Calculated properties

SevenNet-l3i5 (machine-learned potential) gives Ta8In2SnPbC4 in Imm2 a bulk modulus B of 158 GPa. DFT (r2SCAN) gives Sc5Ru in P-1 a bulk modulus B of 67 GPa. PET-OMAD-S (machine-learned potential) gives Ta5Mo4Pt in P4/mmm a bulk modulus B of 223 GPa. MACE-MPA-0 (machine-learned potential) predicts that Nb3V2N5 in Cm has a bulk modulus B of 330 GPa. DFT-PBEsol predicts that BaFe2H6 in P6/mmm has a bulk modulus B of 67 GPa. DFT (r2SCAN) gives InGa2P2As in Imm2 a bulk modulus B of 75 GPa. MACE-MPA-0 (machine-learned potential) gives Sc6MnZnN2 in R32 a bulk modulus B of 99 GPa. SevenNet-l3i5 (machine-learned potential) predicts that Ta5Cu in C2/m (remark: doubtful: it relaxed to a cell whose proportions differ from the given one's by over 8%) has a bulk modulus B of 193 GPa. PET-OMat-S (machine-learned potential) gives V2WFe4Ga in Pmmm a bulk modulus B of 195 GPa. Stillinger-Weber (force field) gives ZnCd5Se3Te2S in Pm a bulk modulus B of 53 GPa. DFT (r2SCAN) gives FePd3Ni2 in P2/m a bulk modulus B of 189 GPa. SevenNet-l3i5 (machine-learned potential) predicts that TlAsTe2 in R-3m has a bulk modulus B of 29 GPa. PET-MAD-S 1.6 (machine-learned potential) gives Ag3AsSe4 in Pmn21 a bulk modulus B of 38 GPa. MACE-MPA-0 (machine-learned potential) predicts that MgPbSSe in P2/m has a bulk modulus B of 54 GPa. hybrid DFT (HSE06) gives bcc Ta a bulk modulus B of 203 GPa. Experimentally, it has a bulk modulus of 200 GPa (300 K). PET-OMAD-S (machine-learned potential) predicts that ZrVSb in I4/mmm has a bulk modulus B of 132 GPa.